formula & symmetry & case & functional & result & measured \\
\hline
Fe2O3 & R-3c & - & HSE06 hybrid DFT & D(E) averaged from about 0.4 eV below to about 0.4 eV above E_F 0.000 states/eV per atom; largest atomic spin magnetic moment 0.934 Bohr magnetons & Fe2O3 (α, corundum, R-3c): ordered moment = 5 μB (for Fe, approximate, neutron diffraction) \\
Cd2Hg4Se5S & P1 & - & DFT (PBEsol) & formation energy from the elements -0.3 eV per atom & - \\
(100) Ca2Ir2In surface & P4/mbm, No. 127 & 13.7 Å thick layer & r2SCAN+SOC & D(E) averaged from about 0.2 eV below to about 0.2 eV above E_F 0.506 states/eV per atom & - \\
CaCu2Al2 & P4/nmm, No. 129 & N_i⁰ defect, 30-atom cell, μ_i = μ_i(pure element) & r2SCAN meta-GGA & defect formation enthalpy ΔH_f -0.5 eV & - \\